Formula	System	Functional	Remark	Transition level above valence band of amorphous InGaZnO4 (+5/+3) [eV]
substitutional C on the O site plus added H near the a-SiO2/a-InGaZnO4 heterointerface (interface model 2)	3.7 Å from interface 1 on the amorphous InGaZnO4 side	HISS	one site in one model; a metastable level in HSE06; the glass itself may hold the carrier; the passivant doesn't stay bonded at the defect; includes a wider rearrangement of the stack; an unsure charge correction; its depth differs with its charge; the same calculation in HSE06 missed its lab check	3.11